Computed values

1. a Si dangling bond (backed by three O) with added F near the interface of SiO2 on Si0.75Ge0.25(110) strained to Si, 4.3 Å into the amorphous SiO2 from interface 2: r²SCAN (remark: one site in one model; the site was built around H, so may be tight; a lower structure may be missing; not checked against measurements) binding energy (positive if bound) relative to interstitial F 5.9 Å into the amorphous SiO2 (Fermi level at the VBM of Si0.75Ge0.25) 3.65 eV, binding energy (positive if bound) relative to interstitial F 5.9 Å into the amorphous SiO2 (Fermi level at mid-gap of Si0.75Ge0.25) 3.65 eV, binding energy (positive if bound) relative to interstitial F 5.9 Å into the amorphous SiO2 (Fermi level at the CBM of Si0.75Ge0.25) 3.39 eV